Computed values

Formula & Space group & Case & Functional & Remark & Highest stable charge state [e] & Lowest stable defect charge state [e] \\
\hline
alpha-gallium sesquioxide & R-3c & gallium-site hafnium & HSE06 hybrid DFT & a further charge may be stable; this method missed its lab check & 1 & 0.00 \\